compound & symmetry & case & theory & result \\
\hline
tetragonal Be$_{2}$GeP$_{4}$Ti & I$\bar{4}$, no. 82 & keeping the Be$_{2}$GeSiP$_{4}$ lattice & PBEsol+DMFT & computed VBM–CBM gap 0.78 eV \\
AlTeS & Cmcm & at 4.5 GPa & PBEsol & lowest zone-center optical phonon frequency (negative if imaginary) -145.2 cm-1 \\